DFT results

Calculations on lanthanum copper zirconium nitride (LaCuZrN2) (space group #2) with r²SCAN yield a magnetic moment of 0.00 μB per atom.
With r²SCAN, we obtain for intermetallic Zr4W3Re9 (space group #221) a magnetic moment of 0.00 μB per atom.
Calculations on Ag5KTe2Se (space group #136) with r²SCAN+rVV10 yield a magnetic moment of 0.00 μB per atom.
Calculations on Cs6CdTl6Sn6 (space group R-3) with r²SCAN yield a magnetic moment of 0.00 μB per atom.